First-principles data

ordered Cd0.5Zn0.5Se (space group #8) by r2SCAN+rVV10 and r2SCAN (remark: signs depend on the cell's orientation) -> e31 coefficient 0.04 C/m², e32 coefficient -0.13 C/m², e33 coefficient 0.06 C/m², e35 coefficient -0.10 C/m²
Ho(CH3ON)2(HCO2)3 (space group #5) by DFT-r2SCAN (remark: signs depend on the cell's orientation) -> e34 coefficient -0.04 C/m², e36 coefficient -0.12 C/m²
Nb2FeNiSn2 (space group I-42d) by DFT-r2SCAN (remark: signs depend on the cell's orientation) -> e14 coefficient 1.55 C/m², e36 coefficient 1.78 C/m²
ScIn2CrS6 (space group #146) by r2SCAN and PBEsol+U (remark: signs depend on the cell's orientation) -> e11 coefficient -0.06 C/m², e14 coefficient 0.13 C/m², e15 coefficient 0.21 C/m², e22 coefficient 0.17 C/m², e31 coefficient 0.09 C/m², e33 coefficient -0.44 C/m²
Sr2RhRuO8 (space group P1) by r2SCAN and HSE06 (remark: signs depend on the cell's orientation) -> e21 coefficient -0.26 C/m², e22 coefficient 1.35 C/m², e23 coefficient 0.11 C/m², e24 coefficient -0.11 C/m², e25 coefficient -0.27 C/m², e26 coefficient -0.17 C/m²
Ba3Mo2O8 (space group #5) by r2SCAN+U and HSE06 (remark: signs depend on the cell's orientation) -> e14 coefficient -0.45 C/m², e16 coefficient -0.34 C/m², e21 coefficient -0.71 C/m², e22 coefficient -1.07 C/m², e23 coefficient -0.73 C/m², e25 coefficient -0.41 C/m²
CH5FO4PSc (space group #19) by r2SCAN+rVV10 and r2SCAN (remark: signs depend on the cell's orientation) -> e14 coefficient -0.06 C/m², e25 coefficient -0.14 C/m², e36 coefficient -0.11 C/m²
GaAlSeS (space group P3m1) by r2SCAN+rVV10 and r2SCAN (remark: signs depend on the cell's orientation) -> e15 coefficient -0.01 C/m², e22 coefficient 0.04 C/m², e31 coefficient 0.05 C/m², e33 coefficient -0.13 C/m²
YScO2(O2) (space group #8) by DFT-r2SCAN (remark: signs depend on the cell's orientation) -> e11 coefficient 0.54 C/m², e12 coefficient -0.39 C/m², e13 coefficient 0.10 C/m², e15 coefficient 0.20 C/m², e24 coefficient -0.12 C/m², e26 coefficient -0.33 C/m²
aluminum arsenate (AlAsO4) (space group #82) by DFT-r2SCAN (remark: signs depend on the cell's orientation) -> e14 coefficient 0.06 C/m², e15 coefficient -0.08 C/m², e31 coefficient -0.15 C/m², e36 coefficient 0.26 C/m²
Ca4OCl6 (space group #186) by DFT-r2SCAN (remark: signs depend on the cell's orientation) -> e15 coefficient 0.05 C/m², e31 coefficient 0.03 C/m², e33 coefficient -0.14 C/m²
BaInGaF6 (space group P3m1) by DFT-r2SCAN (remark: signs depend on the cell's orientation) -> e15 coefficient -0.05 C/m², e22 coefficient -0.95 C/m², e31 coefficient 0.91 C/m², e33 coefficient 1.55 C/m²
MgCdS2 (space group P-4m2) by DFT-r2SCAN (remark: signs depend on the cell's orientation) -> e15 coefficient 0.29 C/m², e31 coefficient 0.32 C/m²
HfV2O6 (space group #8) by r2SCAN+U and HSE06 (remark: signs depend on the cell's orientation) -> e31 coefficient -0.16 C/m², e32 coefficient 0.67 C/m², e33 coefficient 1.03 C/m², e35 coefficient 0.53 C/m²
Hg3BeTe4 (space group #121) by r2SCAN+rVV10 and r2SCAN (remark: signs depend on the cell's orientation) -> e14 coefficient -0.22 C/m², e36 coefficient 0.00 C/m²
HgGa4As4S (space group #160) by DFT-r2SCAN (remark: signs depend on the cell's orientation) -> e15 coefficient 0.10 C/m², e22 coefficient 0.11 C/m², e31 coefficient 0.13 C/m², e33 coefficient 0.06 C/m²